## 2×1-reconstructed silicon (001) surface passivated with hydrogen, reaction Ga(CH3)3(g) + H* → Ga(CH3)2* + CH4(g) (exchange with a surface group; the two bonds swap partners) at a surface Ge atom next to Ge, 2.36 nm² cell
r2SCAN+rVV10 results
remark: its k-points omit Γ, so the gap may be too wide
lowest unoccupied energy level of the product slab with respect to vacuum, without any gaseous by-product: -3.22 eV

## (101) surface of α-cristobalite SiO2 with 4.9 Q³ silanols per nm², reaction Ge-O-H* + AlMe3 → Ge-O-AlMe2* + CH4 (next cycle's ligand exchange; following O-H* + GeCl4 → O-GeCl3* + HCl and then O-GeCl3* + H2O → O-GeCl2(OH)* + HCl and then O-GeCl2(OH)* + H2O → O-GeCl(OH)2* + HCl and then O-GeCl(OH)2* + H2O → O-Ge(OH)3* + HCl; the grafted Ge is bonded to one O of the surface), 1.63 nm² cell
HSE06-D3(BJ)//r2SCAN+rVV10 results
lowest unoccupied energy level of the product slab with respect to vacuum, without any gaseous by-product: -1.44 eV

## (0001) face of β-Si3N4 bearing 6.0 NH2 and 6.0 NH per 100 Å², reaction N-H* + SiH3(NEt2) → N-SiH3* + HNEt2 (first ligand exchange), 1.50 nm² cell
HSE06-D3(BJ)//r2SCAN+rVV10 results
lowest unoccupied energy level of the product slab with respect to vacuum, without any gaseous by-product: -0.81 eV